Calculated properties

single gas-phase pair of neutral He and In atoms, lowest electronic state found, relative to the separate atoms by scalar-relativistic PBE0 (remark: not checked against measurements) -> interaction energy (2.2 Å apart) 0.330 eV, interaction energy (2.4 Å apart) 0.168 eV, interaction energy (2.6 Å apart) 0.081 eV, interaction energy (2.8 Å apart) 0.036 eV
single gas-phase pair of neutral Sr and Zr atoms, lowest electronic state found, relative to the separate atoms by scalar-relativistic r²SCAN (remark: not checked against measurements; r2SCAN's free Zr atom has a configuration that isn't the lowest in CCSD(T)) -> interaction energy (1.1 Å apart) 136.0 eV, interaction energy (1.2 Å apart) 90.93 eV, interaction energy (1.3 Å apart) 60.63 eV, interaction energy (1.4 Å apart) 40.68 eV, interaction energy (1.5 Å apart) 27.31 eV, interaction energy (1.6 Å apart) 18.25 eV
single gas-phase pair of neutral Al and Os atoms, lowest electronic state found, relative to the separate atoms by scalar-relativistic ωB97M-V (remark: not checked against measurements; lacks spin-orbit coupling, which matters here) -> interaction energy (1.5 Å apart) 11.04 eV, interaction energy (1.6 Å apart) 6.148 eV, interaction energy (1.8 Å apart) 0.545 eV, interaction energy (2 Å apart) -1.599 eV, interaction energy (2.2 Å apart) -2.270 eV
single gas-phase pair of neutral V and Lu atoms, lowest electronic state found, relative to the separate atoms by scalar-relativistic MP2 (remark: not checked against measurements) -> interaction energy (0.35 Å apart) 6066.0 eV, interaction energy (0.4 Å apart) 4119.5 eV, interaction energy (0.45 Å apart) 2850.9 eV, interaction energy (0.5 Å apart) 2024.5 eV, interaction energy (0.6 Å apart) 1090.0 eV, interaction energy (0.7 Å apart) 613.3 eV